First-principles data

crystal, symmetry, theory, remark, formation energy [eV per atom]
LaY3O4F4, I4mm, DFT-r2SCAN, -, -4.2
K3WO3F3, R3, r2SCAN+D3(BJ), -, -2.8
Ti3Pt3SnSi2, Imm2, PET-OMat-S (machine-learned potential), -, -0.9
Ga7N3Sb3As, P1, DFT-r2SCAN, -, -0.1
Ba4SnSiSe8, Pm, r2SCAN+rVV10, -, -1.7
magnesium indium selenide, I-42m, PET-MAD-S 1.6 (machine-learned potential), -, -0.9
SrMgAg5, I-4m2, DFT-HSE06, doubtful: it includes the strain energy of another functional's geometry, -0.2
CuAs, P-3m1, DFT-r2SCAN, -, 0.1
Y3AlN4, R3m, WC, -, -1.6
HfPdCuGa, F-43m, DFT (LDA), doubtful: it includes the strain energy of another functional's geometry, -0.5
YAlOSe2, P4/nmm, DFT-r2SCAN, -, -2.1
LiMg2GaS4, I-42m, DFT-PBEsol, -, -1.2